DFT results

Compound	Space group	System	Method	Remark	Result
ZrO2 glass	-	reaction Zr-O + H2O → Zr-OH + H-O of one molecule with one Zr-O bond, mean from a sample of 3 typical bonds	PBE0-D3(BJ) on r2SCAN+rVV10 geometries	the same calculation in r2SCAN+rVV10 missed its lab check on reaction energies; a learned potential made the glass; the search is unsure in glasses with a metal; at some sites the attacked bond doesn't fully break	ΔE_rxn (vs. free molecule + empty glass, negative = favourable) 0.21 eV
a-InGaZnO (In:Ga:Zn = 3:2:1)	-	O atom (bonded to 1 In and 2 Ga; 3.94 Å from the defect) at an O vacancy (charge 0; the missing O was bonded to 2 In and 2 Ga; nearest metals In at 2.1 Å, In at 2.1 Å, Ga at 2.1 Å, Ga at 2.4 Å and In at 3.5 Å)	HSE06 on r2SCAN geometries	such values missed their lab check; a learned potential made the glass	¹⁷O NMR quadrupolar coupling parameter C_Q 3.08 MHz
the gas-phase ion-pair formation e⁻ + ZrCl(OEt) → ZrCl⁺ + OEt⁻ + e⁻	-	-	PBE0-D3(BJ)//ωB97X-D3(BJ)	not checked against measurements; a ground state's spin is unsure	thermochemical onset at 0 K 10.17 eV
the gas-phase dissociation Co(PF3)3⁺ → Co(PF3)2 + PF3⁺	-	-	ωB97M-V//ωB97X-D3(BJ)	not checked against measurements; the double hybrid and the other functionals disagree	E_diss at 0 K 5.72 eV
Ir(111)-(2×2)-O (θ = 1/4, fcc sites)	-	Si atom (in C6H15O3Si; bonded to 3 O, and to O of the surface) of reacted Si(OEt)4 (split into C6H15O3Si (on Ir and O) and C2H5O (on Ir)), at a coverage of 0.98/nm²	RPBE ΔSCF on r2SCAN+rVV10 geometries	its lab check passed, but had no case like this; other products may be lower	binding energy of the Si 2p3/2 photoemission line (zero at the Fermi level, calibrated using one measured line) 101.28 eV
single H trapped at an O vacancy in amorphous In–W–O with an In:W cation ratio of 14:1	-	q = +1, μ₃-H with r(In–H) = 1.98, 2.08, 2.15 Å and shortest r(O···H) = 2.54 Å	r2SCAN	a learned potential made the glass; this method's wavenumbers just missed their lab check	highest harmonic wavenumber of H 1237 cm⁻¹; net Bader charge of H -0.50 e
a-In-Zn-O (cation ratio In:Zn = 1:5)	-	Zn atom (with a share of the trapped electrons; neighbours O at 2.01, 2.05 and 2.21 Å; nearest metal Zn at 2.68 Å; 2.54 Å from the defect) at interstitial H (charge -1; as a hydroxyl; nearest metals In at 2.3 Å, Zn at 2.4 Å, Zn at 2.5 Å, Zn at 2.5 Å and Zn at 2.6 Å)	LAK ΔSCF on r2SCAN geometries	not checked against measurements; a learned potential made the glass; metals trap two of the electrons, and in HSE06 such forms are almost never as stable as charge +1; without the cell's charged background, about 0.2 eV higher per unit of positive charge	XPS chemical shift ΔEb of the Zn 2p level relative to its mean in the defect-free film 0.52 eV
the gas-phase dissociative ionization e⁻ + AlBr3(CO) → AlBr2(CO) + Br⁺ + 2 e⁻	-	-	B2GP-PLYP-D3(BJ)//ωB97X-D3(BJ)	not checked against measurements	thermochemical onset at 0 K 15.98 eV
InGaZnO4	P2/m	Se dopant on an O site, with an ordered cation distribution, O site with local environment 2 Ga + 2 Zn, mean neighbour distance 2.03 Å, net spin moment 1 μB when the charge is +3 and 0 μB when it is +2, in a metastable geometry when it is +3	DD-r2SCAN	one charge is never the lowest (negative U); such values missed their lab check	E(q = +3, Req of q = +2) − E(q = +3, Req of q = +3) 0.90 eV; Huang–Rhys factor on the q = +3 potential energy surface, starting from the q = +2 structure 41; effective vibrational quantum ħΩ at charge +3 along the generalized coordinate Q between charge states +3 and +2 17 meV; E(q = +2, Req of q = +3) − E(q = +2, Req of q = +2) 1.37 eV; Huang–Rhys factor on the q = +2 potential energy surface, starting from the q = +3 structure 61; effective vibrational quantum ħΩ at charge +2 along the generalized coordinate Q between charge states +3 and +2 19 meV
hydroxylated (-111) surface of monoclinic HfO2 with 2.3 terminal and 2.3 bridging OH groups per nm²	-	surface Hf atom (bonded to 6 O, and to Cl of the adsorbate; 1.8 Å below the adsorbate-free surface's top heavy atom; one of 2 alike) beside the adsorbed product of the step O-H* + ZrCl4 → O-ZrCl3* + HCl, at a coverage of 0.76/nm²	PBEsol ΔSCF on r2SCAN+rVV10 geometries	its lab check passed, but had no case like this; the product may have lower forms; less sure for a transition metal in a compound	binding energy offset of the hafnium 4f7/2 photoemission peak from the substrate's own peak 0.12 eV
the reaction SiI3CH3* → CH3* + SiI3* on Si-terminated tetragonal WSi2(112)	-	-	RPBE//rev-vdW-DF2	not checked against measurements	ΔEr (each adsorbed species calculated separately) -1.32 eV
CH3CHCHC(CH3)O(ads) on CoSi2(111) with Si termination	-	-	rev-vdW-DF2	-	ΔZPVE on adsorption 0.04 eV; net adsorbate charge (Bader partitioning of the electron density) -1.34 e; work-function difference between the surface with and without the adsorbate, one adsorbate per 1.12 nm² -0.65 eV; upper end of the adsorbate's harmonic vibrational spectrum 3020 cm⁻¹
a-InGaZnO (In:Ga:Zn = 5:1:6)	-	Zn atom (bonded to 4 O; 2.48 Å from the defect) at interstitial H (charge -1; as a hydroxyl; nearest metals Zn at 2.4 Å, Zn at 2.5 Å, Zn at 2.5 Å, Ga at 2.7 Å and In at 2.8 Å)	r2SCAN	not checked against measurements; a learned potential made the glass; it may ionize in a larger cell; metals trap two of the electrons, and in HSE06 such forms are almost never as stable as charge +1; includes a lasting rearrangement of the glass; without the cell's charged background, about 0.2 eV higher per unit of positive charge; with the core hole its sign may differ	initial-state contribution to the Zn 1s binding energy shift from the average over Zn atoms in the defect-free film 0.28 eV; initial-state Zn 1s core-level shift (CLS) from the same atom's binding energy in the pristine structure 0.14 eV
O at the asymmetric 61.9° grain boundary (1 -5 5)/(-7 -1 1) (Σ17) in bcc Mo	-	lowest arrangement found, 2.82 solute atoms per nm²	PBEsol	not checked against measurements; the solute changed the boundary's structure; a lower structure may exist	mean E_seg per solute from the lowest-energy site in bulk Mo, negative if bound -2.55 eV
gaseous methyl isocyanide (CNMe)	-	C atom (bonded to 3 H and N), isolated molecule	r2SCAN ΔSCF on r2SCAN+rVV10 geometries	-	binding energy Eb of the carbon 1s level with respect to the vacuum level on a scale anchored to one measured peak 293.39 eV; C 1s binding energy shift relative to C bonded to 4 H in gas-phase CH4 2.55 eV; initial-state contribution to the C 1s core-level shift relative to C bonded to 4 H in gas-phase CH4 2.67 eV; electronic relaxation part of the carbon 1s XPS shift, referenced to C attached to 4 H in CH4 vapour -0.12 eV
gas-phase reaction SiH3OCH(CH3)2 → SiHOCH(CH3)2 + H2	-	-	PBE0-D3(BJ)	the same calculation in ωB97M-V missed its lab check on main-group barriers	enthalpy barrier at 298 K for one step 249.3 kJ mol⁻¹; activation entropy of an individual reaction step at 298 K and 1 bar -5 J/(mol K)